4H-SiC (P6_3mc), (Mg_Si–Mg_Si) defect complex, 4H polytype, charge +1, spin 5/2, on the hexagonal site of Si and the quasi-cubic site of Si, about Cs symmetry, nucleus: Si with 4 C at 1.84 to 1.88 Å, 3.89 Å from the atom with the most spin, mean of 2 alike
functional: PBEsol on HSE06 geometries
remark: not a gapped ground state in this method; the isotropic part lacks core polarization
²⁹Si isotropic hf coupling (Axx + Ayy + Azz)/3: 6.37 MHz
²⁹Si anisotropic hyperfine parameter b (with A∥ = a + 2b): -0.21 MHz